First-principles data

r2SCAN predicts that In8Mg3Sr3 (Immm) has a mean Bader charge on strontium atoms of 1.33 e, a mean Bader charge on magnesium atoms of 1.07 e and a mean Bader charge on indium atoms of -0.90 e.
r2SCAN+rVV10 gives AsMgSbSr2 (Cmc21) a splitting of the top two valence bands of 0.15 eV.
HSE06 gives C13H10ClN3OS (P-1) a calculated E_g (direct) of 3.72 eV and a calculated energy gap including spin-orbit interaction of 3.72 eV.
r2SCAN+rVV10 gives Tl2Pa3Se8 (C2/m) a Se 4p orbital occupancy per atom of 4.3 and a centre of gravity of the occupied Se 4p states with respect to the top of the valence band of -2.95 eV.